{"compound": "Cl/Si(110)", "system": "reaction GeH4(g) + Cl* → H* + GeH3Cl(g) (exchange with a surface group; the two bonds swap partners) at a surface Si atom, lateral cell area of 1.25 nm²", "method": "RPBE//r²SCAN+rVV10", "remark": "not checked against measurements; includes the strain of a crowded layer", "barrier height referenced to the adsorbed state [eV]": 2.89, "ΔETS with reactants at infinite separation as reference [eV]": 2.98, "reverse activation barrier measured from the adsorbed final state [eV]": 3.46, "max(Ej − Ei) over all states i and later states j of the reaction path, including the desorbed state [eV]": 2.98}
{"compound": "methylated a-SiO2 (SiOCH model) with 2.8 Si-CH3 and 1.4 OH per nm²", "system": "reaction HCOOH → O2CH* + H* (by O-H scission, opening one of the surface's Si-O bonds), slab cell with a surface area of 1.45 nm²", "method": "optB88-vdW//r²SCAN+rVV10", "remark": "r2SCAN+rVV10 missed its lab check on barriers; one patch of a glass that a learned potential made; the slab may have a lower form", "surface reaction barrier starting from the adsorbed state [eV]": 1.65, "ΔE‡ relative to the separated reactants [eV]": 0.80}